hybrid DFT (HSE06) gives the point defect Ge_C in β-CSi (charge state +2, 2 unpaired electrons) (remark: rough, as its electronic state depends on the k-points) a minimum principal value of the onsite force-constant tensor Φ_ii of the germanium atom of 15.9 eV/Å², a middle eigenvalue of the on-site force-constant matrix of Ge of 15.9 eV/Å² and a largest eigenvalue of the on-site force-constant matrix of Ge of 25.6 eV/Å².